Computed values

According to r2SCAN meta-GGA, a Zn atom (neighbours O at 1.92, 1.93 and 1.95 Å; H at 1.68 Å; nearest metal In at 2.99 Å; 1.68 Å from the defect) at an O vacancy holding two H (charge 0; as two H on metals; the missing O was bonded to 2 In and 1 Zn; nearest metals Zn at 1.8 Å, In at 1.9 Å, In at 2.4 Å, In at 3.1 Å and Zn at 3.6 Å) in amorphous indium zinc oxide with an atomic In:Zn ratio of 1:2 (remark: not checked against measurements; a learned potential made the glass; with the core hole its sign may differ) has an initial-state Zn 1s binding-energy shift (relative to its element's mean in the defect-free film) of 0.69 eV and an initial-state Zn 1s binding-energy shift (relative to the same atom without the defect) of 1.13 eV.
At the r2SCAN meta-GGA level, a Zn atom (bonded to 4 O; 3.95 Å from the defect) at interstitial H (charge -1; as a hydroxyl; nearest metals Zn at 2.5 Å, Zn at 2.6 Å, Zn at 2.7 Å, Zn at 2.8 Å and Zn at 2.9 Å) in amorphous gallium zinc oxide with an atomic Ga:Zn ratio of 1:5 (remark: not checked against measurements; a learned potential made the glass; metals trap two of the electrons, and in HSE06 such forms are almost never as stable as charge +1; includes a lasting rearrangement of the glass; without the cell's charged background, about 0.2 eV higher per unit of positive charge; with the core hole its sign may differ) shows an initial-state Zn 1s binding-energy shift (relative to its element's mean in the defect-free film) of 0.06 eV and an initial-state Zn 1s binding-energy shift (relative to the same atom without the defect) of 0.28 eV.